First-principles data

Crystal & Symmetry & Case & Method & Remark & Substitutional energy [eV] \\
\hline
FePtPdCu & I-4m2 & Pd-site Co, sublattice concentration 1/8 & PBEsol & - & 0.44 \\
Ge & P43212 & Co substituting for Ge (site 1 of 2), 1 in 48 & LDA & doubtful: it includes the strain energy of another functional's geometry & 1.82 \\
WN$_2$ & Fd-3m & W-site Ta, sublattice concentration 1/8 & r2SCAN & - & -0.11 \\
Hf$_3$N$_2$O$_3$ & Cmc2$_1$ & N-site C (3-fold site), sublattice concentration 1/8 & PBEsol & - & 4.80 \\
Ba$_2$TiNbO$_6$ & Fm-3m & Ti-site Pb, sublattice concentration 1/4 & PBEsol & - & 7.11 \\
YPd$_4$Au$_3$ & Pmma & Pd-site Cd (site 1 of 2), sublattice concentration 1/16 & MACE-MPA-0 (machine-learned potential) & - & 0.10 \\
CaSi2 & I41/amd & Sr substituting for Ca, 1 in 18 & HSE06 & doubtful: it includes the strain energy of another functional's geometry & 0.02 \\
Sr$_2$Cu$_4$ZnSi$_3$ & C222 & Si-site Ga (4-fold site), sublattice concentration 1/9 & PBEsol & - & 0.09 \\
ZnAl$_2$Se$_3$Te & P1 & Zn-site Cu, sublattice concentration 1/5 & PET-OMat-S (machine-learned potential) & - & 1.19 \\
YSc$_2$AlO$_6$ & R3 & Al-site Sn, sublattice concentration 1/4 & PBEsol & - & 4.81 \\
BaYMnS4 & P21/m & Cs substituting for Ba, 1 in 4 & TM & doubtful: it includes the strain energy of another functional's geometry & 2.62 \\
TaWMo$_3$ & I4mm & W-site Zr, sublattice concentration 1/5 & MS0 & doubtful: it includes the strain energy of another functional's geometry & 0.10 \\